Calculated properties

Bi2TiMoO8 [C2], neutral O vacancy (site 2 of 4), 24-atom cell, from the pure elements | DFT-PBE (remark: doubtful) | energy of formation 4.21 eV
Cu2As [P4/nmm], neutral N interstitial, 24-atom cell, Cu-rich | PET-OMat-S (machine-learned potential) | energy of formation 2.21 eV
trigonal MgSn2Br6 [P-31m] | DFT-PBEsol | hole conductivity effective mass (directional harmonic mean) 0.504 m0 | Hill shear modulus 10.79 GPa | E_Hill 29.18 GPa | single-crystal elastic constant C11 43.55 GPa | single-crystal elastic constant C12 26.16 GPa | single-crystal elastic constant C13 28.20 GPa
hexagonal SrPtAs [P63/mmc], neutral platinum-site vacancy, supercell of 24 atoms | DFT-PBE (remark: doubtful) | DOS near EF (about ±0.4 eV) 0.544 states/eV per atom
chalcostibite CuSbS2 [Pnma], (100) surface, 9.2 Å film | r2SCAN+D3(BJ) | electron affinity 4.21 eV [observed: CuSbS2 (Pnma): electron affinity 3.43 eV (XPS)]
trigonal ordered In0.25Ga0.25Al0.5N(11-20) [P3m1], 8.1 Å thin film | DFT-PBE | specific surface energy 1.50 J/m²
monoclinic PdNi3GeSi(010) [P21/m], 5.6 Å thin film | DFT-PBE | specific surface energy 1.64 J/m²
orthorhombic In3AsSb2 [Imm2] | PBE+D3 | enthalpy of formation -0.16 eV/atom
polydymite (Ni3S4), neutral nickel-site vacancy (6-fold site), 28-atom cell, Ni-rich growth conditions | DFT-PBE (remark: doubtful: it includes the strain energy of another functional's geometry) | energy of formation 1.96 eV
fluorite-type SrF2, yttrium replacing strontium, 1 out of 8 | DFT (LDA) (remark: doubtful) | net spin magnetic moment per cell 0.092 μ_B | largest atomic spin magnetic moment 0.002 μ_B
rhombohedral RbLuOS(11-20) [R3m], 5.5 Å thin film | DFT-PBEsol | electron affinity 1.80 eV
tetragonal PdNiSi2(110) [P4mm], 6.8 Å thin film | DFT-PBE (remark: doubtful: it includes the strain energy of another functional's geometry) | specific surface energy 0.94 J/m²